Calculated properties

regular N atom near the interface of nitrided SiO2 on the polar faces of 4H-SiC, 1.1 Å into the amorphous SiO2 from interface 1, the Si face, (0001), of 4H-SiC against nitrided SiO2, total charge +1, reaction: H in a bond of the channel → H on the interface's N by r²SCAN + transition-state theory with a kT/h prefactor (remark: one path at one site in one model; the products have a lower arrangement; not checked against measurements) => log10 of the ZPE-corrected reverse rate constant in s⁻¹ at 125 °C -0.3, log10 of the ZPE-corrected reverse rate constant in s⁻¹ at 400 °C 5.3
silicon dangling bond with two Si neighbors and one O neighbor, near the interface between Si(001) and SiO₂, 1.2 Å into the Si from interface 1, total charge 0, reaction: Si• + H2O → Si-OH + H by r²SCAN + transition-state theory with a kT/h prefactor (remark: one path at one site in one model; the released atom ends up bonded, not free; an end point may not be fully relaxed; more than one step, with one saddle converged; not checked against measurements) => log10 of the ZPE-corrected reverse rate constant in s⁻¹ at 125 °C -2.2, log10 of the ZPE-corrected reverse rate constant in s⁻¹ at 400 °C 4.2